First-principles data

| crystal | space group | case | functional | remark | result |
|---|---|---|---|---|---|
| amorphous In-Ga-Zn oxide (In:Ga:Zn = 2:1:1) | - | Ga atom (bonded to 6 O; to 5 O without the defect; 2.83 Å from the defect) at interstitial H (charge +1; as a hydroxyl; nearest metals In at 2.6 Å, In at 2.8 Å, Ga at 2.8 Å, In at 2.9 Å and Ga at 3.1 Å) | LAK on r2SCAN geometries | such values missed their lab check; a learned potential made the glass; the sign means little, as η is near 1 | nuclear quadrupole coupling constant C_Q of ⁷¹Ga 4.0 MHz |
| Sr2Au6Ga3 | R-3c | r2SCAN lattice parameters and atomic positions | r2SCAN + Boltzmann transport with a constant mean free path | this method missed its lab check | ordinary Hall effect (OHE) coefficient in a weak a-axis magnetic field at 295 K (negative for electrons) -8.77 ×10⁻¹⁰ m³/C; low-field ordinary Hall coefficient RH at 295 K for B ∥ c -3.74 ×10⁻¹⁰ m³/C; directional mean of the ordinary Hall coefficient for ωcτ ≪ 1 at 295 K (RH < 0 for electrons) -7.09 ×10⁻¹⁰ m³/C |